Task: estimate the r2SCAN meta-GGA result for hexagonal Hf3Cu4Sn2 (P-62m).
Answer: ε″ (interband, 0.5 eV) 40, ε″ (interband, 0.75 eV) 29, ε″ (interband, 1 eV) 24, ε″ (interband, 1.25 eV) 24, ε″ (interband, 1.5 eV) 24 and ε″ (interband, 2 eV) 24

Task: estimate the r2SCAN+rVV10 result for K4CeDy3S8 (R-3m).
Answer: hull distance 6 meV per atom, ρ 4.15 g/cm³ and M_tot (excl. Dy 4f) 1 μB per formula unit

Task: estimate the r2SCAN meta-GGA result for tetragonal CaLa4Sn15 (P4/mmm).
Answer: reflectivity (450 nm) 68 %, reflectivity (550 nm) 73 %, reflectivity (633 nm) 74 % and reflectivity (650 nm) 75 %

Task: estimate the HSE06 hybrid DFT result for CsHPo (Amm2).
Answer: theoretical bandgap 0.00 eV

Task: estimate the r2SCAN+rVV10 result for Tl3PbBr5 (P212121).
Answer: average QTAIM atomic volume of Tl 30.1 Å³, average QTAIM atomic volume of Pb 25.1 Å³ and average QTAIM atomic volume of Br 35.0 Å³

Task: estimate the r2SCAN meta-GGA result for Sc4IrSb (P21/m).
Answer: PDOS(EF) of scandium 3d orbitals per eV per atom of Sc 0.90, PDOS(EF) of iridium 5d orbitals per eV per atom of Ir 0.26, PDOS(EF) of antimony 5s orbitals per eV per atom of Sb 0.020 and PDOS(EF) of antimony 5p orbitals per eV per atom of Sb 0.10

Task: estimate the r2SCAN meta-GGA result for type-II clathrate NaSi17.
Answer: PDOS(EF) of silicon 3p orbitals per eV per atom of Si 0.091

Q: What does r2SCAN meta-GGA give for monoclinic W4B3 (C2/m)?
A: The stiffness matrix element C44 is 208 GPa, the stiffness matrix element C55 is 192 GPa, the stiffness matrix element C66 is 184 GPa, the stiffness matrix element C15 is -40.9 GPa, the stiffness matrix element C25 is 24.1 GPa and the stiffness matrix element C35 is -11.4 GPa.